Calculations on an O atom (bonded to 1 In and 2 Ga at 1.82 to 2.10 Å) (the 2nd highest in coupling of 3 such) in amorphous InGaZnO_x (In/Ga/Zn molar ratio 1/2/1) (pristine structure from quench run 5) with LAK on r2SCAN geometries (remark: such values missed their lab check; a learned potential made the glass) yield a ¹⁷O quadrupolar coupling constant C_Q of 5.17 MHz. With HSE06 ΔSCF on r2SCAN geometries, we obtain for a Ga atom (neighbours O at 1.87, 1.92, 1.94 and 2.09 Å; H at 1.78 Å; nearest metal Ga at 2.91 Å; 1.78 Å from the defect) at an O vacancy holding one H (charge +1; as H on metal; the missing O was bonded to 3 Ga; nearest metals Ga at 1.8 Å, Ga at 2.2 Å, Ga at 2.3 Å, Ga at 3.1 Å and Ga at 3.6 Å) in amorphous Ga2O3 (remark: not checked against measurements; a learned potential made the glass; without the cell's charged background, about 0.2 eV higher per unit of positive charge) a Ga 2p core-level binding energy shift relative to the Ga average in the defect-free film of 0.38 eV. With HSE06 ΔSCF, we obtain for a Hf atom (bonded to 7 O at 2.05 to 2.63 Å; 3.5 Å from the defect's centre; 2.4 Å into the amorphous HfO2 from the interface) at an O vacancy (charge +2; 0.4 Å into the amorphous HfO2 from the interface) in a stack of HfO$_2$ on In$_3$GaZn$_2$O$_8$ (both amorphous) (remark: atoms' shifts narrowly missed their lab check; one small model of the interface; includes a wider rearrangement of the stack; atoms move off their sites; the frozen core made Hf's shifts 21% too large in test molecules) a Hf 4f XPS peak shift toward higher binding energy from the average position inside the amorphous HfO$_2$ before the defect is introduced of 0.76 eV. With PBEsol on HSE06 geometries, we obtain for vanadium on the Si site next to a C vacancy in 4H-SiC (4H polytype, charge +1, spin 1, on the hexagonal site of C and the hexagonal site of Si, about C3v symmetry, nucleus: C with 3 Si at 1.86 to 1.89 Å and 1 V at 2.01 Å, 2.01 Å from the atom with the most spin, mean of 3 alike) an isotropic ¹³C hyperfine coupling constant of -10.2 MHz, a b(¹³C) (where A∥ = a + 2b) of 0.08 MHz and an integrated spin magnetization in the atom's Voronoi volume of -0.013 electrons. With LC-ωPBE-D3(BJ)/SMD//B3LYP-D4, we obtain for the aqueous cleavage of the Ge-O bond of Ge(OH)-OGeOH (a cluster model of GeO) by acid hydrolysis with H3O⁺ (3 further explicit waters, etchant at 1 mol/L, associative path) (remark: this method missed its lab check; the change with temperature is unreliable) a log10 of the reaction rate per bond in 1/s from the Eyring equation at 80 °C with 1 M etchant of 6.8 and a log10 of the reaction rate per bond in 1/s from the Eyring equation at 160 °C with 1 M etchant of 5.9. With HSE06 on r2SCAN geometries, we obtain for an O atom (bonded to 1 Ga and 2 Zn; 2.80 Å from the defect) at an O vacancy with one H 2.2 Å away (charge -1; as H on metal; the missing O was bonded to 2 Ga and 1 Zn; the metals nearest to the vacant site are Ga at 1.6 Å, Zn at 1.7 Å, Ga at 2.7 Å, Zn at 3.1 Å and Zn at 3.2 Å) in amorphous InGaZnO_x (In/Ga/Zn molar ratio 1/1/2) (remark: such values missed their lab check; a learned potential made the glass; metals trap two of the electrons, and in HSE06 such forms are almost never as stable as charge +1; includes a lasting rearrangement of the glass) a ¹⁷O quadrupolar coupling constant C_Q of 5.30 MHz. With ωB97M-V/SMD//B3LYP-D4, we obtain for Si–As bond cleavage in SiF$_3$–AsH$_2$ (cluster model of As-doped Si) by aqueous OH⁻ (plus 3 explicit H2O, etchant conc. 1 M, proceeding associatively) (remark: this method missed its lab check) a Gibbs free energy barrier at 25 °C (largest rise from the reactants or any preceding minimum) of 46.7 kJ/mol and a log10 of the reaction rate per bond in 1/s from the Eyring equation at 25 °C with 1 M etchant of 4.6. With RPBE//rev-vdW-DF2, we obtain for the reaction Ir(CH2CHCHCH2)(Cp)* → Ir(CH2CHCHCH2)* + (Cp)* on Ir(211) (remark: DFT didn't follow the whole path) a transition-state energy relative to the adsorbed reactant of 0.05 eV and a transition-state energy relative to the gas-phase reactant of -1.79 eV.